First-principles data

Compound; Functional; Remark; log10 of the rate constant of the forward reaction in s⁻¹ at 200 °C; log10 of the rate constant of the forward reaction in s⁻¹ at 300 °C; log10 of the rate constant of the forward reaction in s⁻¹ at 400 °C; log₁₀(k_−1/s⁻¹), reverse step, per site with θ = 1 for each reacting adsorbate, T = 300 °C; log10 γ at 300 °C, γ = reaction probability per gas-surface collision
adsorbed AlClI₂ → adsorbed AlClI + adsorbed I on θ-CuAl₂(101) with Al/Cu termination; harmonic transition-state theory on optB88-vdW//rev-vdW-DF2; the same calculation in rev-vdW-DF2 missed its lab check on barriers; 12.4; 12.4; 12.4; 11.6; 0.0